With PBEsol ΔSCF on r²SCAN+rVV10 geometries, we obtain for a Cl atom (bonded to Al) of intact adsorbed AlMe2Cl on F-terminated α-cristobalite SiO2(101) (4.9 F/nm²) (adsorbed at a surface density of 0.61 × 10¹⁴ per cm²) (remark: not checked against measurements) a core-level Cl 2p3/2 binding-energy shift (relative to Cl bonded to Al in gaseous AlMe2Cl) of -0.81 eV.